According to RPBE on rescaled r²SCAN geometries, one B atom captured by the Al monovacancy in NbAl3 (niobium trialuminide) (space group I4/mmm, No. 139) (the lowest of the inequivalent Al sites, B next to 4 Nb and 8 Al) (remark: not checked against measurements) has a ZPE-uncorrected E_bind(B_i–vacancy) with attraction taken as positive of 1.75 eV and a vacancy trap binding energy for the boron interstitial (attraction positive, r2SCAN ZPVE included) of 1.83 eV.